First-principles data

crystal  symmetry  theory  result
TaTi₈  No. 139  r2SCAN  Ti–Ti nearest-neighbor distance 2.90 Å; dNN(Ti–Ta) 2.91 Å
LaMoO₄  No. 63  r2SCAN+U  dNN(Mo–O) 1.78 Å; dNN(La–O) 2.41 Å
RbBa2PuO6  P21/c  r2SCAN  dNN(Pu–O) 1.99 Å; dNN(Ba–O) 2.64 Å; dNN(Rb–O) 2.71 Å
Ca₃Ge₂Ni₂  No. 57  r2SCAN  dNN(Ni–Ge) 2.43 Å; dNN(Ca–Ni) 2.86 Å; dNN(Ca–Ge) 2.91 Å
Sr4RuNbO8  Cmmm  r2SCAN  dNN(Nb–O) 1.95 Å; dNN(Ru–O) 2.01 Å; dNN(Sr–O) 2.40 Å
O₅Rb₅U  No. 12  r2SCAN+U  dNN(U–O) 2.03 Å; dNN(Rb–O) 2.79 Å
Co₄V₃Zn  No. 123  r2SCAN  dNN(V–Co) 2.47 Å; dNN(Co–Zn) 2.51 Å
DyO₈RbW₂  No. 164  r2SCAN  dNN(W–O) 1.74 Å; dNN(Dy–O) 2.24 Å; dNN(Rb–O) 3.03 Å